Calculated properties

compound & symmetry & system & method & remark & highest optical phonon frequency at Γ [cm-1] \\
\hline
FeB-type SiTi & Pnma, no. 62 & (100) biaxial strain, ε = -0.8% & PET-MAD-S 1.6 (machine-learned potential) & without LO-TO splitting & 457 \\